Computed values

When outward migration of nitrogen at Rh(100) (1.7 at./nm² of N, subsurface-to-surface migration between the most stable sites, starting depth up to 2.15 Å) is calculated with RPBE on rescaled rev-vdW-DF2 geometries, the overall barrier (without zero-point energy) is 0.07 eV.
We ran rev-vdW-DF2//r²SCAN+rVV10 on the etch step *NbF3 + *F → NbF4(g) (the Nb is an adatom, and takes F from the terrace) on Nb(110) at a terrace loading of 7.3 F/nm² (periodic surface cell, 1.23 nm² in area) (remark: not checked against measurements; the open-shell product is less sure; the saddle may be that of another motion) and found that its overall barrier (largest rise from any state to a later one, desorption included) is 2.92 eV.